Computed values

We ran HSE06 ΔSCF on r²SCAN geometries on the C-Te pair (C(Si)–Te(Si)) in silicon (Si) (charge 0, atom: Te with 3 Si at 2.58 Å and 1 C at 3.06 Å, part of the defect) (remark: such values missed their lab check, which had only other elements; one k-point can split like atoms by about 0.3 eV) and found that its ΔEB(Te 3d) relative to Te_Si (q = +2) is -1.37 eV.